- cubic Mn$_{6}$AlGaC$_{2}$ (space group Fm$\bar{3}$m, cubic), non-spin-polarized: r²SCAN density of states within about 0.2 eV of the Fermi level 1.643 states/eV per atom
- tetragonal SrPd$_{2}$As$_{2}$ (space group P4/nmm, tetragonal): BLYP density of states within about 0.2 eV of the Fermi level 0.485 states/eV per atom
- MnGe3SSe3 (space group Pm): rev-vdW-DF2 (remark: doubtful) density of states within about 0.2 eV of the Fermi level 0.057 states/eV per atom, spin polarisation near the Fermi level 21.75 %
- monoclinic PtPdNi$_{2}$Si$_{4}$ (space group Pm, monoclinic), +2.4% isotropic strain within the (010) plane: GGA-PBEsol density of states within about 0.2 eV of the Fermi level 0.303 states/eV per atom, mean in-plane stress, positive in tension 4.179 GPa
- tetragonal In$_{3}$AsSb$_{2}$ (space group I4/mmm, tetragonal), -3% isotropic strain within the (001) plane: GGA-PBE (remark: doubtful: the k-mesh, or the interpolation on it, may be too coarse) density of states within about 0.2 eV of the Fermi level 0.571 states/eV per atom
- trigonal vanadium diselenide (VSe$_{2}$) (space group P$\bar{3}$m1, trigonal): MS2 density of states within about 0.2 eV of the Fermi level 0.419 states/eV per atom, mean Fermi velocity 3.061 10⁵ m/s, spin polarisation near the Fermi level 33.12 %
- Nb2W3 (space group Fmmm), +3% biaxial strain in the (001) plane: GGA-PBEsol density of states within about 0.2 eV of the Fermi level 0.551 states/eV per atom, energy relative to the unstrained cell 31.50 meV/atom, mean in-plane stress, positive in tension 10.12 GPa
- WMoTe$_{4}$, ultrathin sheet: GGA-PBE density of states within about 0.2 eV of the Fermi level 0.171 states/eV per atom
- trigonal Zr$_{4}$Ge$_{3}$Sn (space group P3m1, trigonal), +2.4% isotropic strain within the (0001) plane: GGA-PBEsol density of states within about 0.2 eV of the Fermi level 0.713 states/eV per atom, energy relative to the unstrained cell 9.225 meV/atom, mean in-plane stress, positive in tension 3.093 GPa
- rhombohedral ZrTaCSi (space group R3m, rhombohedral), P = 6 GPa: LAK density of states within about 0.2 eV of the Fermi level 0.565 states/eV per atom, mean Fermi velocity 4.656 10⁵ m/s
- rhombohedral Li$_{2}$GeMoSe$_{6}$ (space group R$\bar{3}$, rhombohedral): r²SCAN density of states within about 0.2 eV of the Fermi level 0.429 states/eV per atom
- Co2HfSi2 (space group I4/mmm), +2.4% biaxial strain in the (001) plane: LDA (VWN) density of states within about 0.2 eV of the Fermi level 0.633 states/eV per atom
- Hf2Rh (space group I4/mcm), +1% biaxial strain in the (100) plane: GGA-PBEsol density of states within about 0.2 eV of the Fermi level 1.260 states/eV per atom, energy relative to the unstrained cell 0.063 meV/atom, mean in-plane stress, positive in tension 0.462 GPa
- tetragonal PtNiGa$_{2}$ (space group P4/mmm, tetragonal), +1.2% isotropic strain within the (001) plane: GGA-PBEsol density of states within about 0.2 eV of the Fermi level 0.472 states/eV per atom, energy relative to the unstrained cell 0.309 meV/atom, mean in-plane stress, positive in tension 0.374 GPa
- monoclinic W$_{5}$Mo$_{3}$ (space group P2, monoclinic), [001]–[010] shear strain: +3.38%: LAK density of states within about 0.2 eV of the Fermi level 0.411 states/eV per atom
- rhombohedral Pt$_{2}$Te$_{3}$ (space group R$\bar{3}$m, rhombohedral), uniaxial [0001] strain of +1.2%: PBE+D3(BJ) density of states within about 0.2 eV of the Fermi level 0.283 states/eV per atom, energy relative to the unstrained cell 0.707 meV/atom, uniaxial stress, positive in tension 0.746 GPa
- monoclinic Si$_{4}$GeSn$_{3}$ (space group Cm, monoclinic), uniaxial [100] strain of -1%: vdW-DF-cx density of states within about 0.2 eV of the Fermi level 0.031 states/eV per atom
- Ni2In3 (space group P-3m1), at 16 GPa: GGA-PBE density of states within about 0.2 eV of the Fermi level 0.295 states/eV per atom
- HfTi3C2N2 (space group Pmm2): r²SCAN density of states within about 0.2 eV of the Fermi level 0.259 states/eV per atom
- fluorite-type AuIn$_{2}$: GGA-PBEsol density of states within about 0.2 eV of the Fermi level 0.346 states/eV per atom
- orthorhombic Ba$_{2}$Zr$_{2}$Se$_{3}$Te$_{3}$ (space group Amm2, orthorhombic): r²SCAN density of states within about 0.2 eV of the Fermi level 0.220 states/eV per atom
- tetragonal MnCoPdFe (space group P4mm, tetragonal): GGA-PBE density of states within about 0.2 eV of the Fermi level 0.912 states/eV per atom, mean Fermi velocity 2.198 10⁵ m/s, spin polarisation near the Fermi level -52.10 %, largest spin moment on one atom 3.418 μB
- cubic FeCo (space group Pm$\bar{3}$m, cubic), fixed FePd cell: DFT-LDA (remark: doubtful) density of states within about 0.2 eV of the Fermi level 0.727 states/eV per atom, spin polarisation near the Fermi level -55.32 %
- monoclinic Co$_{2}$SSb$_{2}$O (space group Pm, monoclinic), +1.5% (010) biaxial strain, out-of-plane dimension fixed: GGA-PBE (remark: doubtful) density of states within about 0.2 eV of the Fermi level 0.246 states/eV per atom
- tetragonal MoTiS$_{4}$ (space group P$\bar{4}$m2, tetragonal): GGA-PBEsol density of states within about 0.2 eV of the Fermi level 0.575 states/eV per atom, spin polarisation near the Fermi level 38.20 %, largest spin moment on one atom 1.234 μB
- TaZr2N3 (space group I4/mmm), +4.5% uniaxial strain along [100], other dimensions held: GGA-PBEsol density of states within about 0.2 eV of the Fermi level 0.386 states/eV per atom, uniaxial stress, positive in tension 18.73 GPa
- AlB3As4 (space group Imm2): TPSS (remark: doubtful) density of states within about 0.2 eV of the Fermi level 0.053 states/eV per atom
- tetragonal Na$_{4}$MgCd (space group I422, tetragonal): DFT-LDA density of states within about 0.2 eV of the Fermi level 0.468 states/eV per atom
- hexagonal Ti$_{4}$CoAlN$_{2}$ (space group P$\bar{6}$m2, hexagonal), under uniaxial strain of +3% in the [0001] direction, other dimensions fixed: GGA-PBEsol density of states within about 0.2 eV of the Fermi level 0.765 states/eV per atom, energy relative to the unstrained cell 10.65 meV/atom, uniaxial stress, positive in tension 9.245 GPa
- Ni4SeTe3 (space group P4mm): DFT-LDA density of states within about 0.2 eV of the Fermi level 0.877 states/eV per atom, shear modulus (Hill average) 27.50 GPa, Young's modulus (Hill average) 70.99 GPa
- hexagonal vanadium diboride, -1% isotropic strain within the (0001) plane: GGA-PBEsol density of states within about 0.2 eV of the Fermi level 0.396 states/eV per atom, mean Fermi velocity 5.056 10⁵ m/s, energy relative to the unstrained cell 3.694 meV/atom, mean in-plane stress, positive in tension -7.916 GPa
- tetragonal platinum dibismuthide (PtBi$_{2}$) (space group I4/mmm, tetragonal), +2% (001) biaxial strain, out-of-plane dimension fixed: DFT-LDA density of states within about 0.2 eV of the Fermi level 0.468 states/eV per atom